GeVMoO6 [Pc, No. 7]
functional: r²SCAN+U
effective electron mass in the b direction: 2.1 mₑ
electron effective mass at 4° from the a axis: 4.8 mₑ
electron effective mass along a direction 4° from the reciprocal axis c*: 9.1 mₑ

PrIn2Cl5 [Pnma, No. 62]
functional: r²SCAN+rVV10
effective electron mass in the b direction: 0.70 mₑ
effective mass of electrons along the crystallographic a axis: 0.80 mₑ
electron effective mass along c: 1.5 mₑ

Cs2PtBr3Cl [Amm2, No. 38]
functional: r²SCAN+rVV10
effective electron mass in the b direction: 0.57 mₑ
electron effective mass along c: 0.68 mₑ
effective mass of electrons along the crystallographic a axis: 14 mₑ

CsMnRuCl6 [P312, No. 149]
functional: r²SCAN+U+rVV10
electron eff. mass (ab plane): 7.6 mₑ
electron effective mass along c: 40 mₑ

Li5Mn3Fe2O10 [P-1, No. 2]
functional: r²SCAN+U
me* (12° from [110]): 2.9 mₑ
me* (12° from [1−10]): 9.9 mₑ

Cs3Ag3Bi2 [R-3m]
functional: r²SCAN+rVV10
electron eff. mass (ab plane): 0.30 mₑ
electron effective mass along c: 0.73 mₑ

Li2Pb3NpS6 [C2/m, No. 12]
functional: r2SCAN
electron effective mass at 8° from the c axis: 5.0 mₑ
effective electron mass in the b direction: 8.2 mₑ
electron mass in a direction 8° away from the perpendicular to the b–c plane: 16 mₑ

InPS4 [P-1, No. 2]
functional: r²SCAN+rVV10
electron mass in a direction 24° away from the perpendicular to the b–c plane: 0.75 mₑ
me* (23° from [1−10]): 1.4 mₑ
me* (19° from [01−1]): 2.5 mₑ

ScBe3As3 [R-3, No. 148]
functional: r2SCAN
electron eff. mass (ab plane): 0.43 mₑ
electron effective mass along c: 0.96 mₑ

BaSi4O9 [P321]
functional: r2SCAN
electron eff. mass (ab plane): 0.95 mₑ
electron effective mass along c: 0.43 mₑ

CrBrCl [Cm, No. 8]
functional: r²SCAN+U+rVV10
effective electron mass in the b direction: 0.89 mₑ
me* (21° from [101]): 1.9 mₑ

Tl3B3S10 [P-1, No. 2]
functional: r2SCAN
me* (17° from [101]): 0.53 mₑ
me* (28° from [110]): 0.73 mₑ
electron effective mass at 26° from the normal to the ac plane: 2.1 mₑ